{"compound": "HCl-modified Ge(100) (3.1 HCl nm⁻² added to the bare p(2×2) buckled-dimer surface)", "system": "recoil ejection of GeCl from the surface, 6.964 eV center-of-mass recoil of GeCl along the outward normal, with its Ge atom 2.03 Å below the highest atom and 3 Ge-Ge bonds to the substrate, cell area 1.28 nm², T = 0 K, one trajectory", "method": "r2SCAN molecular dynamics", "strongest force attracting the GeCl species back towards the surface [eV/Å]": 3.49, "distance risen by the GeCl when the restoring force peaks [angstrom]": 0.970, "ejection angle from the surface normal as the GeCl clears the surface [°]": 34, "in-plane translational energy of GeCl on leaving the surface [eV]": 0.28, "internal kinetic energy of GeCl at the moment of escape [eV]": 0.10, "slab kinetic energy at the moment of GeCl escape [eV]": 0.47}